Calculated properties

formula & space group & functional & magnetic moment [μB/atom] \\
\hline
MnCuF$_{6}$ & P$\bar{1}$, triclinic & r²SCAN+U & 0.00 \\
RuNiCoW & Pmmm, orthorhombic & r2SCAN meta-GGA & 0.00 \\
V$_{2}$TiTe$_{6}$ & P$\bar{1}$, triclinic & r²SCAN+rVV10 & 0.31 \\
U$_{2}$NiO$_{6}$ & P321, trigonal & r²SCAN+U & 0.07 \\
Al$_{3}$Mo$_{2}$V$_{4}$ & C2/m, monoclinic & r2SCAN meta-GGA & 0.00 \\
Ba6RuAg & P-31c & r2SCAN meta-GGA & 0.09 \\
HfCu$_{2}$RbCl$_{8}$ & P$\bar{1}$, triclinic & r²SCAN+rVV10 & 0.00 \\
Co$_{2}$YB$_{2}$C & I4/mmm, tetragonal & r2SCAN meta-GGA & 0.00 \\